AgBiP2Se6 monolayer, CuInP2S6 structure type, polarization up, relaxed from polar initial positions
functional: LDA
remark: not checked against measurements
a-axis lattice constant: 6.522 Å
height difference h between the uppermost and lowermost atomic planes: 3.48 Å
perpendicular 2D polarization P_⊥ (positive from bottom to top): 1.77 pC/m
ΔV (vacuum above minus vacuum below): 0.200 V

CuYP2Se6 monolayer, CuInP2S6 structure type, polarization up, relaxed from polar initial positions
functional: r2SCAN+rVV10
remark: another form is lower than the polar one
a-axis lattice constant: 6.502 Å

bilayer of GaSe-type Ga2SSe (Se-Ga-Ga-S from the bottom) on ZrS2 sliding from AbC AccA to AbC BaaB stacking, stacking listed bottom to top, anions in uppercase, layers strained to a common in-plane lattice constant
functional: rev-vdW-DF2
remark: not checked against measurements
a-axis lattice constant: 3.676 Å
Δ(V_vac,top − V_vac,bottom): -85.9 mV
switchable 2D polarization (half the absolute change in out-of-plane dipole moment per unit area): 0.380 pC/m

an α-In2Se3-type monolayer of Al2SeTe2 (Se-Al-Te-Al-Te from the bottom), relaxed from a polar start, fourfold metal below and sixfold above
functional: LDA
remark: not checked against measurements; another form is lower than the polar one
a-axis lattice constant: 3.916 Å